When MnFeCoNi in P2/m is calculated with MACE-MPA-0 (machine-learned potential), the lowest optical phonon frequency at Γ (imaginary shown as negative) is 112.1 cm^-1.

We ran SevenNet-l3i5 (machine-learned potential) on a sheet of GeAsSe (+2% uniaxial strain in its plane, at right angles to a shortest lattice vector) and found that its lowest optical phonon frequency at Γ (imaginary shown as negative) is 20.15 cm^-1.

We ran GFN1-xTB (tight binding) on Ga2InN3 in I-4m2 (-2% biaxial strain in the (001) plane) and found that its lowest optical phonon frequency at Γ (imaginary shown as negative) is 88.58 cm^-1.

When La2NiO6Si in P4/mmm is calculated with SevenNet-0 (machine-learned potential), the lowest optical phonon frequency at Γ (imaginary shown as negative) is -195.4 cm^-1.

When LaNaO6Zr2 in Imm2 (+3.6% biaxial strain in the (001) plane, other dimensions held) is calculated with SevenNet-0 (machine-learned potential), the lowest optical phonon frequency at Γ (imaginary shown as negative) is -63.58 cm^-1.

We ran PET-OMAD-S (machine-learned potential) on an ultrathin sheet of WS2 (tungsten(IV) sulfide) and found that its lowest optical phonon frequency at Γ (imaginary shown as negative) is 276.0 cm^-1.

When IrSb3 in Im-3 (-0.8% uniaxial strain along [111]) is calculated with SevenNet-0 (machine-learned potential), the lowest optical phonon frequency at Γ (imaginary shown as negative) is 51.08 cm^-1.

When copper monobromide-IV in P4/nmm is calculated with PBE+D3(BJ), the lowest optical phonon frequency at Γ (imaginary shown as negative) is 66.67 cm^-1.

When CdPbSe2 in R-3m is calculated with GGA-PBEsol, the lowest optical phonon frequency at Γ (imaginary shown as negative) is 62.85 cm^-1.

When B4ScV in Pmmm is calculated with MACE-MPA-0 (machine-learned potential), the lowest optical phonon frequency at Γ (imaginary shown as negative) is 219.4 cm^-1.

When hexagonal InGaO3 in P63/mmc (+1% biaxial strain in the (0001) plane) is calculated with GGA-PBEsol, the lowest optical phonon frequency at Γ (imaginary shown as negative) is 82.91 cm^-1, the one-third of the trace of the high-frequency dielectric tensor is 4.601 and the isotropically averaged refractive index n(λ → ∞) is 2.145.

We ran GGA-PBEsol on Al2Co in P-3m1 (at 8 GPa) and found that its lowest optical phonon frequency at Γ (imaginary shown as negative) is 187.8 cm^-1.